According to DFT-r2SCAN, Bi<sub>5</sub>La<sub>2</sub>Sn<sub>3</sub>(010) (space group Cmmm) has an E<sub>vac</sub> − E<sub>F</sub> of 4.1 eV. At the DFT-r2SCAN level, the (011) surface of IrSiAs (space group Pmn21) shows a specific surface energy of 1.7 J/m2. At the DFT-r2SCAN level, Al<sub>4</sub>CaCu<sub>3</sub>O<sub>12</sub> (space group Im-3) shows a modulus of rigidity (G) of 126 GPa and a tensile modulus of 318 GPa. According to r2SCAN+rVV10, C<sub>2</sub>F<sub>6</sub>S (space group P-1) has a volume of 13 Å³ per atom.